{"compound": "HfN", "space_group": "Fm-3m", "system": "interstitial O, most stable site, O next to 4 Hf and 4 N, O taken from H2O with release of H2", "method": "r2SCAN", "remark": "not checked against measurements", "solution energy without ZPE correction [eV]": 1.67, "ZPE-corrected solution energy [eV]": 1.50}
{"compound": "amorphous-phase Si3N4", "system": "one Kr atom, lowest-energy site in one cell, centered 2.33 Å from the nearest atom of the pristine glass, shortest contact Kr–N 2.60 Å", "method": "rev-vdW-DF2 on r2SCAN+rVV10 geometries", "remark": "not checked against measurements; a learned potential made the glass", "energy of solution from the gas phase (negative if energetically favourable) [eV]": 2.19}
{"compound": "ZrB2", "space_group": "P6/mmm", "system": "Co on the B site, rich conditions defined by equilibrium with the elemental solids or by vacancy formation energies falling to zero, other intermetallic or compound phases disregarded", "method": "RPBE on r2SCAN geometries", "remark": "not checked against measurements; may not be converged with the cell's size", "Co impurity formation energy in the Zr-rich limit, referenced to bulk Co [eV]": 1.32, "Co impurity formation energy in the B-rich limit, referenced to bulk Co [eV]": 2.81}
{"compound": "Re", "space_group": "P6_3/mmc", "system": "H at a vacancy trap site, hydrogen uptake from gaseous H2 at a site bordered by 3 Re, counting the cost of creating the vacancy", "method": "r2SCAN+rVV10 on rescaled r2SCAN geometries", "remark": "not checked against measurements", "solution energy without ZPE correction [eV]": 3.03, "ZPE-corrected solution energy (ZPE from r2SCAN) [eV]": 3.09}